Simulation summary

formula  case  functional  remark  result
PdCu on Si(111)  -  r²SCAN with HSE06 band edges  this method failed its lab check  electron barrier 0.56 eV; hole barrier 0.56 eV
I4_1/amd yttrium disilicide (001)/P6_3mc zinc sulfide (10-10) [4H polytype] contact  -  r²SCAN+rVV10 with HSE06 band edges  this method failed a lab check: a barrier's change between two metals on one substrate  electron barrier 1.78 eV; hole barrier 1.66 eV
Fm-3m Cu(100) on P-3m1 PtS2(0001)  -  r²SCAN+rVV10 with HSE06 band edges  this method failed a lab check: a barrier's change between two metals on one substrate  electron barrier 0.50 eV; hole barrier 0.70 eV
Pm-3m ErMg(110)/Pmc2_1 InGaN2(100) [wurtzite (11-20)] contact  -  r²SCAN+rVV10 with HSE06 band edges  this method failed a lab check: a barrier's change between two metals on one substrate; 4f levels left out  electron barrier -0.33 eV; hole barrier 1.92 eV
O-terminated diamond(110) covered by C49-TiSi2  -  r²SCAN with HSE06 band edges  this method failed its lab check  electron barrier 3.80 eV; hole barrier 1.50 eV
gallium arsenide (001) covered by rhenium trioxide  -  r²SCAN with HSE06 band edges  this method failed its lab check  electron barrier 0.76 eV; hole barrier 0.46 eV
WN on F-terminated diamond(111)  -  r²SCAN with HSE06 band edges  this method failed its lab check  electron barrier 3.72 eV; hole barrier 1.58 eV
Pb(111) on Li3PO4(010) (lithiophosphate structure)  -  r²SCAN+rVV10 with HSE06 band edges  -  electron barrier 4.35 eV
1L-α-In2Se3 (tetrahedral indium down) contacted by tin(100)  -  r²SCAN+rVV10 with HSE06 band edges  this method failed a lab check: a barrier's change between two contacts, against spectra  electron barrier 0.269 eV; hole barrier 1.269 eV
Fm-3m niobium nitride (100)/P4_12_12 tellurium dioxide (101) contact  -  r²SCAN+rVV10 with HSE06 band edges  this method failed a lab check: a barrier's change between two metals on one substrate  electron barrier 1.20 eV; hole barrier 2.92 eV
I4_1/amd dimolybdenum nitride (001)/P4/nmm lanthanum oxyfluoride (001) contact  -  r²SCAN+rVV10 with HSE06 band edges  this method failed a lab check: a barrier's change between two metals on one substrate  electron barrier 2.63 eV; hole barrier 3.76 eV
silicon(001) covered by scandium monosilicide, with Au segregated at the interface  -  r²SCAN with HSE06 band edges  this method failed its lab check  electron barrier 0.52 eV; hole barrier 0.60 eV
AlGaN2(0001) covered by titanium monotelluride  -  r²SCAN with HSE06 band edges  this method failed its lab check  electron barrier 0.94 eV; hole barrier 3.25 eV
gallium nitride (000-1) covered by Hf2Pd  -  r²SCAN with HSE06 band edges  this method failed its lab check  electron barrier 0.62 eV; hole barrier 2.53 eV
zinc oxide (10-10) covered by lithium  -  r²SCAN with HSE06 band edges  this method failed its lab check  electron barrier -0.52 eV; hole barrier 3.02 eV
Se substituting for Si at the ScSi(010)/Si(001) interface  1.69 × 10¹⁴ atoms per square centimeter  HSE06  the Fermi level reaches a band edge; a lone dopant may differ; an idealized interface; the same calculation in r2SCAN failed its lab check  electron barrier 0.07 eV; hole barrier 1.08 eV